Simulation summary

When Pd(SeO3)2(001) surface [P21/c] (terminated by O over Se, from the bulk band edges) is calculated with r2SCAN, the ionisation energy is 7.11 eV.

When the (103) surface plane of ZrS (zirconium sulfide) [I41md] (terminated by S over ZrS, from the bulk band edges) is calculated with r2SCAN, the ionisation energy is 3.82 eV.

We ran r²SCAN+rVV10 on the (10-11) surface plane of PbSnTe2 (lead tin telluride) [R-3m] (terminated by half a plane of Pb over Te, from the bulk band edges) and found that its ionisation energy is 4.22 eV.

We ran HSE06 on the (100) surface of ReOF4 [C2/c] (ending in 2 F over OF, from the bulk band edges) and found that its ionisation energy is 8.29 eV.

When the (210) surface plane of MgCd3Se4 (magnesium cadmium selenide) [P-43m] (terminated by half a plane of Cd over half a plane of Se, Mg (out of MgCd) and 2 Se, from the bulk band edges) is calculated with r²SCAN+rVV10, the ionisation energy is 5.85 eV.

We ran HSE06 on the (001) surface plane of MgHgS2 (magnesium mercury sulfide) [P-4m2] (terminated by half a plane of Hg over S, from the bulk band edges) and found that its ionisation energy is 6.54 eV.

When BaAgSF(100) surface [P4/nmm] (terminated by BaAgSF over BaAgSF, from the bulk band edges) is calculated with r2SCAN, the ionisation energy is 4.29 eV.

When CuAu-I InAlAs2(100) surface (terminated by InAs over AlAs, from the bulk band edges) is calculated with HSE06, the ionisation energy is 5.36 eV.

When Sr2Ni(SeO3)3(1-10) surface [P-1] (terminated by O over SeO, from the bulk band edges) is calculated with HSE06, the ionisation energy is 6.80 eV.

When the (001) surface plane of MnVF5 (manganese vanadium fluoride) [C2/c] (terminated by half a plane of MnF over F, from the bulk band edges) is calculated with r²SCAN+U, the ionisation energy is 6.32 eV.

We ran r2SCAN on the (21-34) surface plane of Y3IrO6 (yttrium iridium oxide) [R-3] (terminated by YO2 over YIrO2, from the bulk band edges) and found that its ionisation energy is 3.59 eV.

When the (100) surface of Pr3NS3 [Pnma] (ending in S over Pr, from the bulk band edges) is calculated with r2SCAN (remark: 4f levels left out), the ionisation energy is 4.92 eV.